We ran r2SCAN+rVV10 on the (10-14) surface of InGeTe2 (R-3m) and found that its work function Φ is 4.45 eV.
We ran r2SCANh on Pb2Zr4N3 (R-3m) and found that its enthalpy of formation is -1.33 eV/atom.
When neutral V_Bi in La4YAu2Bi (I4/mcm, No. 140) is calculated with r2SCAN+rVV10, the total magnetic moment change ΔM upon vacancy formation is 0.24 μ_B.
When Cs2Pt(TeO3)Cl2 (P-1, No. 2) is calculated with r2SCAN+rVV10, the shear modulus is 8 GPa and the elastic modulus is 21 GPa.